According to HSE06 hybrid DFT, hexagonal Cr<sub>2</sub>N<sub>9</sub>H<sub>24</sub>I<sub>3</sub> (space group P6<sub>3</sub>/mmc) has a theoretical minimum vertical gap between the valence and conduction bands of 4.78 eV and a theoretical band gap with SOC of 4.77 eV.
According to HSE06 hybrid DFT, trigonal Mg<sub>2</sub>LiCs<sub>3</sub>Cl<sub>8</sub> (space group P-3m1) has a theoretical minimum vertical gap between the valence and conduction bands of 6.65 eV and a theoretical band gap with SOC of 6.62 eV.
At the HSE06 hybrid DFT level, monoclinic Cu<sub>3</sub>CoO<sub>6</sub>H<sub>6</sub>Cl<sub>2</sub> (space group P2<sub>1</sub>) shows a theoretical minimum vertical gap between the valence and conduction bands of 3.53 eV.
According to HSE06 hybrid DFT, K3NaZr2Te6 (space group C2/m) has a theoretical minimum vertical gap between the valence and conduction bands of 1.78 eV, a theoretical band gap with SOC of 1.22 eV and a theoretical lowest direct bandgap including spin-orbit interaction of 1.50 eV.
According to HSE06 hybrid DFT, monoclinic FeAgBr<sub>5</sub> (space group C2/c) has a theoretical minimum vertical gap between the valence and conduction bands of 0.54 eV.
At the r2SCAN meta-GGA level, Rb3(O2)F5 (space group Cc) shows a theoretical minimum vertical gap between the valence and conduction bands of 1.12 eV.
According to HSE06 hybrid DFT, orthorhombic Cu<sub>2</sub>K<sub>4</sub>SbAs (space group Amm2) has a theoretical minimum vertical gap between the valence and conduction bands of 1.90 eV, a theoretical band gap with SOC of 1.72 eV and a theoretical lowest direct bandgap including spin-orbit interaction of 1.88 eV.
At the HSE06 hybrid DFT level, tetragonal SrSiP<sub>2</sub> (space group I-42d) shows a theoretical minimum vertical gap between the valence and conduction bands of 1.92 eV and a theoretical band gap with SOC of 1.91 eV.
At the r2SCAN meta-GGA level, orthorhombic CuTl<sub>2</sub>Cl<sub>3</sub>F (space group Cmmm) shows a theoretical minimum vertical gap between the valence and conduction bands of 0.81 eV and a theoretical band gap with SOC of 0.69 eV.
According to HSE06 hybrid DFT, rhombohedral TiSc<sub>2</sub>MnO<sub>6</sub> (space group R3) has a theoretical minimum vertical gap between the valence and conduction bands of 3.70 eV.
According to HSE06 hybrid DFT, cubic LuRbCs<sub>2</sub>Cl<sub>6</sub> (space group Fm-3m) has a theoretical minimum vertical gap between the valence and conduction bands of 6.46 eV and a theoretical band gap with SOC of 6.44 eV.
According to r2SCAN meta-GGA, trigonal CrLiK<sub>2</sub>H<sub>6</sub> (space group P-3m1) has a theoretical minimum vertical gap between the valence and conduction bands of 3.39 eV.
According to HSE06 hybrid DFT, CdInAsS (space group R3m) has a theoretical minimum vertical gap between the valence and conduction bands of 0.92 eV, a theoretical band gap with SOC of 0.79 eV and a theoretical lowest direct bandgap including spin-orbit interaction of 0.79 eV.
According to HSE06 hybrid DFT, monoclinic FeZnNa<sub>4</sub>O<sub>6</sub> (space group C2) has a theoretical minimum vertical gap between the valence and conduction bands of 1.13 eV.
According to HSE06 hybrid DFT, tetragonal americium oxybromide (space group P4/nmm) has a theoretical minimum vertical gap between the valence and conduction bands of 2.29 eV.
At the HSE06 hybrid DFT level, triclinic Sn<sub>2</sub>CaO<sub>5</sub> (space group P-1) shows a theoretical minimum vertical gap between the valence and conduction bands of 3.66 eV, a theoretical band gap with SOC of 3.51 eV and a theoretical lowest direct bandgap including spin-orbit interaction of 3.66 eV.
At the HSE06 hybrid DFT level, monoclinic Sr<sub>2</sub>CmNbO<sub>6</sub> (space group P2<sub>1</sub>/c) shows a theoretical minimum vertical gap between the valence and conduction bands of 4.05 eV and a theoretical band gap with SOC of 3.53 eV.
At the HSE06 hybrid DFT level, monoclinic AuSbOSe (space group P2<sub>1</sub>) shows a theoretical minimum vertical gap between the valence and conduction bands of 2.43 eV, a theoretical band gap with SOC of 2.28 eV and a theoretical lowest direct bandgap including spin-orbit interaction of 2.34 eV.
At the r2SCAN meta-GGA level, trigonal RbScSe<sub>2</sub>O<sub>8</sub> (space group P-3) shows a theoretical minimum vertical gap between the valence and conduction bands of 4.93 eV.
According to HSE06 hybrid DFT, trigonal Ir<sub>2</sub>BiO<sub>6</sub> (space group P-31m) has a theoretical minimum vertical gap between the valence and conduction bands of 0.80 eV.
At the r2SCAN+U level, monoclinic VZrO<sub>4</sub> (space group P2<sub>1</sub>/c) shows a theoretical minimum vertical gap between the valence and conduction bands of 0.94 eV.
According to GW (G0W0@r2SCAN), orthorhombic La<sub>4</sub>N<sub>2</sub>S<sub>3</sub> (space group Pnnm) has a theoretical minimum vertical gap between the valence and conduction bands of 2.59 eV, a quasi-particle pole strength at the valence band top of 0.75, a QP weight at the CBM of 0.80, a theoretical band gap with SOC of 2.01 eV and a theoretical lowest direct bandgap including spin-orbit interaction of 2.58 eV.
According to HSE06 hybrid DFT, Li3YPu2Te6 (space group C2/m) has a theoretical minimum vertical gap between the valence and conduction bands of 1.59 eV.
According to r2SCAN+rVV10, monoclinic USc<sub>2</sub>Tl<sub>2</sub>Te<sub>6</sub> (space group C2/m) has a theoretical minimum vertical gap between the valence and conduction bands of 0.72 eV and a theoretical band gap with SOC of 0.43 eV.